Simulation summary

Within DFT-HSE06, V_O–H complex near the a-HfO2/a-In3GaZn2O8 interface (1.2 Å into the amorphous In3GaZn2O8 from interface 1) (remark: one site in one model; the defect moves or rebonds away from this site; a lower structure may be missing; the passivant doesn't stay bonded at the defect; a nearby site is lower; a lower state of another sort isn't counted; includes a wider rearrangement of the stack; its depth differs with its charge; not checked against measurements) is found to have a binding energy (positive if bound) relative to interstitial H 6.3 Å into the amorphous In3GaZn2O8 (Fermi level at the VBM of amorphous In3GaZn2O8) of -2.01 eV.